Calculated properties

Formula & Symmetry & Functional & Rashba-like share of the spin pattern at the top of the valence band (HSE06 hybrid functional) [%] \\
\hline
N2OSrW & No. 38 & HSE06 with spin-orbit coupling & 0.00 \\
Bi2O6W & No. 41 & HSE06 with spin-orbit coupling & 7 \\
BiO2Tl & No. 6 & HSE06 with spin-orbit coupling & 57 \\
CO3Po & No. 160 & HSE06 with spin-orbit coupling & 0.00 \\